Simulation summary

With r2SCAN molecular dynamics, we obtain for the recoil ejection of W from the surface of initially clean W(110) with 4.7 O atoms added per nm² (W launched straight out along the surface normal, E_recoil = 12.58 eV, 10×W-W + 2×W-O bonds, 1.15 Å under the highest atom, A = 0.85 nm², T = 0 K, one run) a force pulling the W atom back toward the surface at 152.23 fs of 1.76 eV/Å, a force pulling the W atom back toward the surface at 206.23 fs of 0.65 eV/Å and a force pulling the W atom back toward the surface at 272.23 fs of 0.28 eV/Å.